Computed values

r2SCAN, initial state alone gives Cu2CdSiSe4 [I-42m] (element: Se) an average Se 3d5/2 binding energy in the initial-state approximation of 53.80 eV and a maximum Se 3d5/2 BE difference between sites (initial-state estimate) of 0.00 eV.
r2SCAN+rVV10, averaged at 300 K gives HfGeO4 [I41/a] an average effective mass of holes of 3.32 m₀.
r2SCAN+D4 predicts that HfTiTe [P4/nmm] has a mass per unit volume of 8.40 g/cm³, a ΔE vs. competing phases of 38 meV/atom and a D(EF) of 0.43 per eV per atom.
r2SCAN gives Cs2RbLuH6 [Fm-3m] a ΔE vs. competing phases of 34 meV/atom.
r2SCAN gives the H interstitial (H(i)) in ScTaN2 [P63/mmc] a H–host binding energy for a single guest atom of -1.61 eV, a V(host + one H atom) − V(host) of 2.9 Å3 and a change in total magnetic moment of the cell on adding one H atom of 0.00 μ_B.
r2SCAN predicts that LuHfC2 [R-3m] has a volume of 13.5 Å³/atom.
r2SCAN predicts that CsSc6Fe2Os2Te2 [P4/mmm] has a surface energy of the most stable facet and termination of 0.24 J/m² and a work function of the most stable termination of the lowest-energy surface of 1.05 eV.
r2SCAN predicts that the (100) surface of Be2Al3As3Te2 [Imm2] (remark: on (100), N next to Al, H to As) has a r²SCAN barrier height ΔE‡ for dissociating adsorbed NH3 of 0.83 eV, a NH3 dissociation TS energy (r2SCAN) of -0.81 eV and a final-state energy for NH3 dissociation onto adjacent sites (r2SCAN) of -1.17 eV.